DFT results

silicon diselenide [I4/mcm, tetragonal], phosphorus substituting for silicon / r2SCAN+rVV10 with HSE06 band edges / zero phonon line (electron capture at charge +1): 1.44 eV / relaxation energy (electron capture at charge +1): 0.41 eV / mean phonon energy (electron capture at charge +1): 30 meV / lower bound on the Huang Rhys factor (electron capture at charge +1): 13.4 / classical barrier to nonradiative capture (electron capture at charge +1): 0.66 eV / emission peak if radiative (electron capture at charge +1): 1.04 eV
YCuSe2 [C2/m], Zr on Y's site / r2SCAN with HSE06 band edges / zero phonon line (hole capture at charge 0): 1.28 eV / relaxation energy (hole capture at charge 0): 0.16 eV / emission peak if radiative (hole capture at charge 0): 1.12 eV / emission width at 300 K (hole capture at charge 0): 0.21 eV
HgMg$_{3}$Se$_{4}$ [P$\bar{4}$3m, cubic], chromium substituting for magnesium / r2SCAN+rVV10 with HSE06 band edges / zero phonon line (electron capture at charge +1): 1.19 eV / relaxation energy (electron capture at charge +1): 0.38 eV / mean phonon energy (electron capture at charge +1): 24 meV / lower bound on the Huang Rhys factor (electron capture at charge +1): 15.8 / classical barrier to nonradiative capture (electron capture at charge +1): 0.43 eV / emission peak if radiative (electron capture at charge +1): 0.81 eV
Y(CN2)F [P21/m], S on N's site, site 2e at 0.56 0.25 0.78 / r2SCAN with HSE06 band edges / zero phonon line (hole capture at charge 0): 2.79 eV / relaxation energy (hole capture at charge 0): 1.44 eV / mean phonon energy (hole capture at charge 0): 85 meV / lower bound on the Huang Rhys factor (hole capture at charge 0): 17.0 / classical barrier to nonradiative capture (hole capture at charge 0): 0.32 eV / emission peak if radiative (hole capture at charge 0): 1.35 eV
Ca2Al2Sn2O9 [Pbcn], N on O's site, site 4c at 0 0.47 0.25 / r2SCAN with HSE06 band edges / zero phonon line (hole capture at charge -1): 2.90 eV / relaxation energy (hole capture at charge -1): 1.07 eV / mean phonon energy (hole capture at charge -1): 54 meV / lower bound on the Huang Rhys factor (hole capture at charge -1): 19.7 / classical barrier to nonradiative capture (hole capture at charge -1): 0.78 eV / emission peak if radiative (hole capture at charge -1): 1.83 eV
NbAg$_{3}$S$_{4}$ [P$\bar{4}$3m, cubic], native silver interstitial / r2SCAN+rVV10 with HSE06 band edges / zero phonon line (hole capture at charge 0): 1.73 eV / relaxation energy (hole capture at charge 0): 0.05 eV / emission peak if radiative (hole capture at charge 0): 1.67 eV / emission width at 300 K (hole capture at charge 0): 0.12 eV
WBa$_{2}$O$_{3}$F$_{4}$ [Cc, monoclinic], hydrogen interstitial / r2SCAN with HSE06 band edges / zero phonon line (hole capture at charge 0): 4.17 eV / relaxation energy (hole capture at charge 0): 1.17 eV / mean phonon energy (hole capture at charge 0): 89 meV / lower bound on the Huang Rhys factor (hole capture at charge 0): 13.2 / classical barrier to nonradiative capture (hole capture at charge 0): 1.93 eV / emission peak if radiative (hole capture at charge 0): 3.01 eV
zinc(II) sulfide [P3m1, trigonal], native zinc interstitial / r2SCAN with HSE06 band edges (remark: further charges may be stable) / zero phonon line (hole capture at charge +1): 2.27 eV / relaxation energy (hole capture at charge +1): 0.84 eV / emission peak if radiative (hole capture at charge +1): 1.44 eV / emission width at 300 K (hole capture at charge +1): 0.51 eV